rev-vdW-DF2 predicts that the band of the Si-O stretch of O bonded to Si and Zn (one mode per cell) at the reacting site after the step Zn-O-H* + Hf(NMe2)4 → Zn-O-Hf(NMe2)3* + HNMe2 (earlier: ZnMe2 binds at O-H and loses Me as CH4, then H2O replaces the grafted group's Me with OH, releasing CH4) on (101) surface of α-cristobalite SiO2 with 4.9 Q³ silanols/nm² (in-plane cell area of 1.6 nm²) (remark: not checked against measurements; the product may have lower forms) has an IR intensity per cell from the dynamic dipole normal to the surface of 210 km/mol.
rev-vdW-DF2 gives the band of the antisymmetric Si-N stretch of N bonded to Hf and two Si (one mode per cell) at the reacting site after the step N-HfCl3* + N2H4 → N-HfCl2(NHNH2)* + HCl (earlier: HfCl4 binds at N-H and loses Cl as HCl) on NH2/NH-terminated β-Si3N4(0001) (6.0 NH2 nm⁻², 6.0 NH nm⁻²) (in-plane cell area of 1.5 nm²) (remark: not checked against measurements; the product may have lower forms) an IR intensity per cell from the dynamic dipole normal to the surface of 47 km/mol.
PBEsol gives the band of the antisymmetric N-C stretch of CH3 bonded to N (mixed with the rock of CH3 bonded to N; the 2nd highest in wavenumber of 3 such; one mode per cell) at the reacting site after the step Ti(NMe2)4 → Ti(NMe2)3* + NMe2* on Ru(0001) with no preadsorbed species (in-plane cell area of 1.0 nm²) (remark: not checked against measurements; the product may have lower forms) an IR intensity per cell from the dynamic dipole normal to the surface of 0.2 km/mol.
PBEsol predicts that the band of the bend of CH bonded to two C and Hf (the 2nd highest in wavenumber of 6 such; one mode per cell) at the reacting site after the step HfCp(NMe2)3 → Hf(C5H5)(NMe2)2* + NMe2* on adsorbate-free Si(100) with tilted dimers in a p(2×2) arrangement (in-plane cell area of 1.2 nm²) (remark: not checked against measurements; the product may have lower forms) has an IR intensity per cell from the dynamic dipole normal to the surface of 0.0 km/mol.
PBEsol gives the band of the Al-O stretch of OH bonded to two Al (3 modes per cell) at the reacting site after the step O-H* + HfBr4 → O-HfBr3* + HBr on hydroxylated α-Al2O3(0001) with a bridging OH density of 15.3 nm⁻² (in-plane cell area of 1.4 nm²) (remark: not checked against measurements; the product may have lower forms; less sure, as it couples to atoms that were held) an IR intensity per cell from the dynamic dipole normal to the surface of 5.6 km/mol.
r2SCAN+rVV10 predicts that the band of the antisymmetric deformation of CH3 bonded to C (mixed with the scissor of CH2 bonded to C and Rh; the lower in wavenumber of 2 such; one mode per cell) at the reacting site after the step ZnEt2 → ZnEt* + Et* on Rh(111) with no preadsorbed species (in-plane cell area of 1.0 nm²) (remark: not checked against measurements; the product may have lower forms) has an IR intensity per cell from the dynamic dipole normal to the surface of 0.8 km/mol.
r2SCAN+rVV10 gives the band of the antisymmetric Si-C stretch of CH3 bonded to Si (mixed with the rock of CH3 bonded to Si; 2 modes per cell) at the reacting site after the step O-H* + SiMe3(NMe2) → O-SiMe3* + HNMe2 on hydroxylated (0001) surface of hexagonal La2O3 with 10.0 OH groups per square nanometer (in-plane cell area of 1.2 nm²) (remark: not checked against measurements; one of several forms of this termination; the product may have lower forms) an IR intensity per cell from the dynamic dipole normal to the surface of 0.1 km/mol.
rev-vdW-DF2 gives the band of the bend of OH bonded to two Hf (the highest in wavenumber of 4 such; one mode per cell) at the reacting site after the step O-H* + O-Hf(OH)3* → (O)2Hf(OH)2* + H2O (earlier: HfCl4 binds at O-H and loses Cl as HCl, then H2O replaces the grafted group's Cl with OH, releasing HCl (three times)) on hydroxylated (-111)-oriented monoclinic HfO2 surface with 2.3 × 10¹⁴ terminal and 2.3 × 10¹⁴ bridging OH per cm² (in-plane cell area of 1.3 nm²) (remark: not checked against measurements; the product may have lower forms) an IR intensity per cell from the dynamic dipole normal to the surface of 1.0 km/mol.
PBEsol predicts that the band of the rock of CH3 bonded to Al (the higher in wavenumber of 2 such; 2 modes per cell) at the reacting site before the step O-H* + O-AlMe2* → (O)2AlMe* + CH4 (earlier: AlMe3 monomer binds at O-H and loses Me as CH4) on amorphous InGaZnO4 with 6.9 OH per nm² (1.2 nm² cell) (remark: not checked against measurements; one small patch, and a learned potential made the glass; rough, from few k-points) has an infrared intensity per cell, sum of the two in-plane polarizations of 210 km/mol.
r2SCAN+rVV10 predicts that the band of the wag of NH2 bonded to two Mo (one mode per cell) at the reacting site after the step NH3 → NH2* + H* (NH3 dissociates at a bond to H) on Mo(110), with half a layer of O in threefold hollows (2×1) (1.1 nm² cell) (remark: not checked against measurements; the product may have lower forms) has an IR intensity per cell from the dynamic dipole normal to the surface of 0.0 km/mol.
rev-vdW-DF2 gives the band of the O-H stretch of hydrogen-bonded OH bonded to two Zr (one mode per cell) at the reacting site after the step O-H* + HfCl4 → O-HfCl3* + HCl on hydroxylated monoclinic ZrO2(001) slab carrying 7.5 bridging OH groups per square nanometer (in-plane cell area of 1.1 nm²) (remark: not checked against measurements; the product may have lower forms) an IR intensity per cell from the dynamic dipole normal to the surface of 1.5 km/mol.
rev-vdW-DF2 gives the band of the symmetric Cu-O stretch of O bonded to three Cu (one mode per cell) at the reacting site after the step MoO2Cl2 → MoOCl2* + O* on Cu(111) with no preadsorbed species (in-plane cell area of 0.9 nm²) (remark: not checked against measurements; the product may have lower forms) an IR intensity per cell from the dynamic dipole normal to the surface of 2.1 km/mol.